First-principles data

La2O3(0001) (hexagonal, hydroxylated, 10.0 OH/nm²), reaction MoO2Cl2 → MoO2Cl* + Cl* at a full inhibitor layer of butanethiol (bound by BuSH + OH* → C4H9S* + H2O; 5.8 per nm²), less one molecule per cell,, 1.20 nm² cell, gas at 10 Pa / transition-state theory on HSE06-D3(BJ)//r²SCAN+rVV10 (remark: not checked against measurements; from a constrained structure, not a true saddle; the slab has a lower form; the surface has many forms, and lower ones may exist; the top may be a constrained point on the way into the layer; the top of the way in, as none of the reaction's own was located; with estimated vibrations) / log10 of the rate constant of the reaction from the adsorbed state in s⁻¹ (400 °C) 10.7